DFT results

- α-cristobalite SiO2(101) with a surface chlorine density of 4.9 nm⁻², etch step (*O)2SiCl2 + HCl(g) → (*O)SiCl3 + *OH (HCl breaking the Si-O back bond; once the site has reacted with 1 HCl), 1.63 nm² slab model: r2SCAN+rVV10 Δμ_⊥ per cell (initial surface → adsorbed products, outward positive) 0.18 e Å